{"compound": "Al2BaCu2", "space_group": "#139", "method": "DFT (r2SCAN)", "Bader partial charge averaged over Ba sites [e]": 1.23, "Bader partial charge averaged over Cu sites [e]": -1.75, "Bader partial charge averaged over Al sites [e]": 1.14}
{"compound": "H6I2Ni", "space_group": "#12", "method": "r2SCAN+rVV10", "zz component of the Ni electric-field-gradient tensor in its principal axis system [×10²¹ V/m²]": -22.3, "asymmetry parameter of the electric field gradient at Ni": 0.00, "magnitude of e²qQ/h at the Ni site [MHz]": 87.3, "highest ν_NQR(Ni) [MHz]": 43.6, "zz component of the I electric-field-gradient tensor in its principal axis system [×10²¹ V/m²]": -51.0, "asymmetry parameter of the electric field gradient at I": 0.16}
{"compound": "CaCl2·2H2O", "space_group": "#60", "method": "hybrid DFT (HSE06)", "calculated bandgap [eV]": 6.88}
{"compound": "BaCuEr2O5", "space_group": "#62", "method": "r2SCAN+U", "mean Bader atomic volume of barium [Å3]": 22.3, "mean Bader atomic volume of erbium [Å3]": 12.2, "mean Bader atomic volume of copper [Å3]": 9.6, "mean Bader atomic volume of oxygen [Å3]": 12.7}
{"compound": "ZrCo4Al8", "space_group": "I4/mmm", "method": "DFT (r2SCAN)", "remark": "metallic, and in good metals electrons carry most of the heat", "Pugh's ratio B/G": 1.52, "longitudinal elastic wave velocity (vl) [km s⁻¹]": 7.55, "shear wave velocity [km s⁻¹]": 4.47, "average elastic wave velocity vm [km s⁻¹]": 4.95, "Debye temperature [K]": 619, "minimum phonon thermal conductivity [W m⁻¹ K⁻¹]": 1.6}
{"compound": "Ti2FeRh", "space_group": "P4/mmm", "method": "DFT (r2SCAN)", "imaginary dielectric function ε2 (interband only) at 0.5 eV": 43, "imaginary dielectric function ε2 (interband only) at 0.75 eV": 42, "imaginary dielectric function ε2 (interband only) at 1 eV": 41, "imaginary dielectric function ε2 (interband only) at 1.25 eV": 32, "imaginary dielectric function ε2 (interband only) at 1.5 eV": 25, "imaginary dielectric function ε2 (interband only) at 2 eV": 21}
{"compound": "FeGeOSe", "space_group": "#29", "method": "DFT (r2SCAN)", "me* [mₑ]": 2.40}
{"compound": "K2Co2PdO6", "space_group": "C2/m", "method": "r2SCAN+U", "mean atomic volume [Å^3/atom]": 12.3}